r2SCAN+rVV10 gives AuAgCl6 (R-3) (remark: doubtful: it includes the strain energy of another functional's geometry) a ΔEf of -0.4 eV/atom.
TM gives BaSr3O3 (R3m) a ΔEf of -2.2 eV/atom.
DFT-PBEsol predicts that InAlBAs3 (Pmn2_1) has a ΔEf of -0.1 eV/atom.
DFT-PBEsol predicts that Ir2Co5NiGe4 (Fmm2) has a ΔEf of -0.1 eV/atom.
MS2 predicts that W3Rh2Pt (P3m1) has a ΔEf of 0.0 eV/atom.
hybrid DFT (HSE06) gives ordered TiGa0.5Al0.5 (Fm-3m) a ΔEf of -0.3 eV/atom.
hybrid DFT (HSE06) gives IrCoNi2Si2 (P4mm) a ΔEf of -0.5 eV/atom.
r2SCAN+SOC gives LaAg4 (I4/mmm) a ΔEf of -0.2 eV/atom.
PET-OMAD-S (machine-learned potential) gives Sb3GaN2As2 (Amm2) a ΔEf of 0.3 eV/atom.
hybrid DFT (HSE06) predicts that CdAuSn (F-43m) has a ΔEf of -0.2 eV/atom.
optB88-vdW gives ordered In0.4Ga0.6P0.2As0.8 (R3m) a ΔEf of -0.3 eV/atom.
DFT-PBEsol gives Sc3NbN4 (Cmmm) a ΔEf of -1.9 eV/atom.
DFT (LDA) gives FeRh4 (I4/m) (remark: not the ground state; doubtful: it includes the strain energy of another functional's geometry) a ΔEf of 0.0 eV/atom.
mBEEF predicts that ordered Mg0.2Zn0.8S (R-3m) (remark: doubtful: it includes the strain energy of another functional's geometry) has a ΔEf of -0.7 eV/atom.
SevenNet-l3i5 (machine-learned potential) predicts that YAg2Zn2 (I4/mmm) has a ΔEf of -0.3 eV/atom.
DFT (r2SCAN) gives Li4NBr (R-3m) a ΔEf of -1.0 eV/atom.